α-cristobalite SiO2(101) surface with 4.9 single silanol groups per nm², band of the antisymmetric Si-Cl stretch of Cl bonded to Si (mixed with the skeletal bend at Si bonded to three Cl and O; 3 modes per cell) at the reacting site after the step Hf-O-H* + SiCl4 → Hf-O-SiCl3* + HCl (earlier: HfCl4 binds at O-H and loses Cl as HCl, then H2O replaces the grafted group's Cl with OH, releasing HCl (three times)), 1.6 nm² surface cell / rev-vdW-DF2 (remark: the product may have lower forms) / avg. bond length (stretching bonds) 2.046 angstrom